Simulation summary

compound; symmetry; method; elastic constant C44 [GPa]; Poisson's ratio (Hill average); longitudinal speed of sound in a polycrystal [km/s]; transverse speed of sound in a polycrystal [km/s]; elastic Debye temperature [K]
rhombohedral Zn2Ni3As; R-3m; MACE-MPA-0 (machine-learned potential); 52.38; 0.326; 4.840; 2.459; 348.3